compound; symmetry; system; theory; remark; result
Ca-substituted m-phase Hf0.5Zr0.5O2 (P21/c) with a Ca cation fraction of 9.38% and a compensating O-vacancy fraction of 4.69%; -; zero external stress, random alloy modelled by one Zr15Hf14Ca3O61 SQS; HSE06; -; "ε_r^S (static, mean) 17.6; lowest principal low-frequency permittivity at constant strain, electronic plus ionic 15.6; intermediate principal value of the clamped static dielectric tensor 18.0; highest principal component of the static clamped-strain permittivity 19.2"
gas-phase dissociative electron attachment e⁻ + Sb(OMe)2 → Sb(OMe) + OCH3⁻; -; -; PBE0-D3(BJ)//ωB97X-D3(BJ); not checked against measurements; thermodynamic threshold energy at 0 K 1.32 eV
gas-phase reaction In(NMe2) → InH + MeN=CH2; -; -; transition-state theory on ωB97M(2)//PBE0-D3(BJ); "not checked against measurements; the saddle lies below the separated products"; "log10 of the high-pressure-limit rate constant in s⁻¹ at 200 °C -1.7; log10 of the high-pressure-limit rate constant in s⁻¹ at 300 °C 1.0; log10 of the high-pressure-limit rate constant in s⁻¹ at 400 °C 3.0"
wurtzite gallium nitride; No. 186; Fe substitutional on Ga (FeGa), charge state +1, 4 unpaired electrons; HSE06; "its small supercell probably lowers the symmetry; from a small supercell, whose images affect the defect strongly"; "radial distance R of the 2 nearest N atoms from Fe 1.93 Å; longitudinal force constant Φ_L(Fe–N) for the 2 N atoms nearest to Fe 8.7 eV/Å²; d(Fe–N) for the 3rd nearest N atom 1.93 Å; Fe–N stretching force constant for the 3rd nearest N atom 8.3 eV/Å²; 4th shortest Fe–N interatomic distance 1.95 Å; spring constant along the line from iron to the 4th closest nitrogen atom 6.3 eV/Å²"
amorphous InGaZnO_x (In/Ga/Zn molar ratio 3/1/2); -; "O atom (bonded to 2 In and 2 Zn; 3.16 Å from the defect) at an O vacancy (charge 0; the missing O was bonded to 3 In and 1 Zn; nearest metals Zn at 1.5 Å, In at 2.0 Å, In at 2.4 Å, In at 2.7 Å and In at 3.4 Å)"; r2SCAN; "such values missed their lab check; a learned potential made the glass; includes a lasting rearrangement of the glass"; "¹⁷O NMR quadrupolar coupling parameter C_Q 1.12 MHz; asymmetry parameter of the nuclear quadrupole interaction 0.27"
SiF3(CH3) + H3PO4 reaction leading to CH4 + SiF3(OP(O)(OH)2) in an aqueous medium; -; purely implicit solvation in pure water, undissociated molecules at 1 M; PBE0-D3(BJ)/SMD//B3LYP-D4; checked against only a few measurements; Gibbs free energy of reaction at 25 °C -52.2 kJ/mol
hcp Ru; P63/mmc; Zn migration by the vacancy mechanism, path: the lowest for long-range travel, on Ru's site, paired with a vacancy of Ru; RPBE; -; migration energy barrier 2.00 eV
gas-phase electron-impact dissociative ionization e + SiCl3 → SiCl2⁺ + Cl + 2e; -; -; B2GP-PLYP-D3(BJ)//ωB97X-D3(BJ); not checked against measurements; thermodynamic threshold energy at 0 K 12.33 eV